compound, case, functional, remark, ΔE_ZPE (free gas + empty glass → pre-reactive complex) [eV]
borophosphosilicate glass with three B and two P to 14 Si (modelled as Si28B6P4O75), "reaction Si-O + NH3 → Si-NH2 + H-O of one molecule with one Si-O bond, at one 1.61 Å bond picked as typical, with the attacked Si bonded to 4 O, and the leaving O to 2 Si at an angle of 150° to the bond", r2SCAN+rVV10, the glass is a bond-switching model; other bonds change too, 0.17
a-SiOCN containing 11 at.% H (Si40O40N18C10H14 cell), "reaction Si-N + H2 → Si-H + H-N of one molecule with one Si-N bond, at a representative 1.73 Å Si–N bond, attacked Si coordinated by 2 O, 1 N and 1 C, leaving N by 3 Si at 116° and 118° to the bond", r2SCAN+rVV10, the glass is a bond-switching model, 0.03
hydrogenated amorphous silicon nitride (SiN:H) with 20% H (modelled as Si44N62H26), "reaction Si-N + H2S → Si-SH + H-N of one molecule with one Si-N bond, at one 1.77 Å bond picked as typical, with the attacked Si bonded to 1 H and 3 N, and the leaving N to 3 Si at angles of 106° and 126° to the bond", r2SCAN+rVV10, the glass is a bond-switching model, 0.15
a-SiBCN containing 8 at.% H (Si28B24N54C8H10 cell), "reaction Si-C + HF → Si-F + H-C of one molecule with one Si-C bond, single site selected for low ETS, d(Si–C) = 1.82 Å, attacked Si bonded to 3 N + 1 C, leaving C to 1 B + 2 Si at θ = 106°, 133° from this bond", r2SCAN+rVV10, the glass is a bond-switching model; other bonds change too; this glass's gap and easiest reactions may be those of defects; counted from a lower form of the glass, 0.04